{"formula": "bismuthinite (Bi2S3)", "case": "+1.2% shear strain between [010] and [100]", "xc": "DD-RSH-CAM", "calculated bandgap [eV]": 2.12, "measured": "unstrained Bi2S3 (Pnma): band gap = 1.3 eV (direct)"}
{"formula": "tetragonal Al2Cu2Ti", "sg": "I4/mmm, tetragonal", "xc": "r²SCAN+rVV10", "calculated bandgap [eV]": 0.00}
{"formula": "monoclinic Ge2O7Sb2", "sg": "C2/m, monoclinic", "case": "at 12 GPa", "xc": "r²SCAN+SOC", "calculated bandgap [eV]": 1.92}
{"formula": "ZrTiSe4", "sg": "P2/m", "case": "+1.5% biaxial strain in the (100) plane", "xc": "r²SCAN+D3(BJ)", "remark": "doubtful: so small a gap may close between the k-points", "calculated bandgap [eV]": 0.09}
{"formula": "cubic Ag4CaPd", "sg": "F-43m, cubic", "case": "-1% biaxial strain in the (111) plane", "xc": "HSE06", "calculated bandgap [eV]": 0.00}
{"formula": "ScNiCu", "sg": "Imma", "xc": "r²SCAN+rVV10", "calculated bandgap [eV]": 0.00}
{"formula": "orthorhombic AuKPRb", "sg": "Ama2, orthorhombic", "xc": "HSE06", "calculated bandgap [eV]": 1.56}
{"formula": "Sn3GeS2Se6", "sg": "P3m1", "case": "-1.2% uniaxial strain along [1-100]", "xc": "HSE06+D3(BJ)", "calculated bandgap [eV]": 0.58}